DFT results

formula & space group & system & functional & remark & lowest optical-branch frequency at the BZ center (negative for an imaginary mode) [cm-1] \\
\hline
Zn₂AsBr & #160 & - & PET-OMat-S (machine-learned potential) & doubtful: it relaxed to a cell whose proportions differ from the given one's by over 8% & 45.38 \\
Cu$_3$Zn$_2$Al$_5$ & Cm, No. 8 & - & PET-OMAD-S (machine-learned potential) & - & 86.42 \\
KCuTeN$_2$ & P$\bar{4}$m2, No. 115 & - & PET-OMat-S (machine-learned potential) & - & -223.6 \\
BaB6 & Pm-3m & -3.6% biaxial strain in the (110) plane & r2SCAN meta-GGA & - & 189.1 \\
Al$_2$Cu & P$\bar{3}$m1, No. 164 & - & DFT (PBEsol) & - & 161.6 \\
ordered Hf$_{0.5}$Zr$_{0.5}$N & P$\bar{6}$m2, No. 187 & - & PET-OMAD-S (machine-learned potential) & - & 151.5 \\
Cs2SnF6 & Fm-3m & - & PET-MAD-S 1.6+D3(BJ) (machine-learned potential) & - & 71.34 \\
Nb$_2$CGe MAX phase & - & - & SevenNet-0 (machine-learned potential) & - & 64.27 \\
antiperovskite Sc3AlC & Pm-3m & - & DFT (PBEsol) & - & 186.2 \\
Li$_2$AuP & P6$_3$/mmc, No. 194 & - & MACE-MPA-0 (machine-learned potential) & - & -25.98 \\
ordered HgSe$_{0.5}$Te$_{0.5}$ & P$\bar{4}$m2, No. 115 & -3% strain applied along the [001] axis & DFT-LDA & - & 15.75 \\
SnPtS$_4$ & P$\bar{3}$m1, No. 164 & - & r2SCAN+rVV10 & - & 27.88 \\
anti-CdI2-type silver oxide & - & - & r2SCAN meta-GGA & - & 127.4 \\
SnGeSb4Se8 & P2/m & - & PET-OMat-S (machine-learned potential) & - & -37.86 \\
InYAl$_2$N$_4$ & P3m1, No. 156 & - & PET-MAD-S 1.6 (machine-learned potential) & - & 60.61 \\
SnGeC3 & R3m & - & MACE-MPA-0 (machine-learned potential) & - & 58.26 \\
antimony triiodide & - & 2D sheet, biaxially strained in plane by +1.6% & r2SCAN meta-GGA & - & 13.48 \\
Pt$_3$Hg & Pm$\bar{3}$m, No. 221 & +1.6% biaxial (111) strain at constant perpendicular cell length & DFT-LDA & - & 93.79 \\
HfN & P63/mmc & at 15 GPa & PET-OMAD-S (machine-learned potential) & - & 136.4 \\
FeCoPd$_2$ & Fm$\bar{3}$m, No. 225 & - & EAM (force field) & - & 163.5 \\
marcasite-type ruthenium diantimonide & - & - & RPBE & - & 84.63 \\
wurtzite Si$_{0.5}$Ge$_{0.5}$ & - & +2.4% biaxial (10$\bar{1}$0) strain at constant perpendicular cell length & Tersoff (force field) & - & 126.3 \\
Ag$_2$AuBr$_3$ & P$\bar{3}$m1, No. 164 & - & PET-OMat-S (machine-learned potential) & - & -55.62 \\
CsAu$_3$O$_2$ & P$\bar{3}$m1, No. 164 & with the lattice vectors of CsAg$_3$O$_2$ & DFT (PBE) & - & 16.07 \\